DFT results

At the r²SCAN+rVV10 level, monoclinic RbAgAu2S2 [C2/m] shows a modulus of rigidity of 9.0 GPa, an E of 23.5 GPa, a Poisson ratio (ν) of 0.31, a density of 6.84 g cm⁻³, a K of 18.2 GPa and a universal anisotropy factor AU of 2.3.
At the r2SCAN level, tetragonal Y2ZrIn [P4/mmm] shows a modulus of rigidity of 33.0 GPa, an E of 83.9 GPa, a Poisson ratio (ν) of 0.27, a density of 5.78 g cm⁻³, a K of 60.8 GPa and a universal anisotropy factor AU of 2.2.
According to r2SCAN, tetragonal YGa2Bi [P4/mmm] has a modulus of rigidity of 30.3 GPa, an E of 78.3 GPa, a Poisson ratio (ν) of 0.29, a density of 7.86 g cm⁻³, a K of 62.5 GPa and a universal anisotropy factor AU of 0.28.
According to r2SCAN, orthorhombic SrCuGa2 [Cmcm] has a modulus of rigidity of 29.8 GPa, an E of 76.0 GPa, a Poisson ratio (ν) of 0.28, a density of 5.78 g cm⁻³, a K of 55.1 GPa and a universal anisotropy factor AU of 1.0.